First-principles data

When Ge substituting for Pt in Pt2In3 (space group P-3m1) (1 in 12) is calculated with r2SCAN meta-GGA (remark: doubtful), the energy of substitution is 2.84 eV. When Ag₂CuAl₄ (space group Cm) is calculated with GGA-PBEsol, the mean atomic volume is 15.5 Å³ per atom. When an atomically thin sheet of Bi₂In₃SbTe₉ is calculated with r2SCAN meta-GGA (remark: doubtful), the electron affinity (EA) is 4.98 eV. We ran r2SCAN meta-GGA on a (100) slab of IrIn₃ (space group Pnma) (7.5 Å thick film) and found that its DOS near EF (about ±0.4 eV) is 0.444 states/eV per atom.